Simulation summary

Calculations on the (100) surface of TaNbIn (I4mm) (3.5 Å film) with DFT (PBEsol) yield a near-Fermi-level density of states (DOS, window half-width ≈ 0.2 eV) of 1.623 states/eV per atom. Calculations on the (10-10) surface of Ta₂PtAl₃ (P6₃/mmc) (13.4 Å film) with DFT (PBEsol) yield a surface energy γ of 2.22 J/m^2.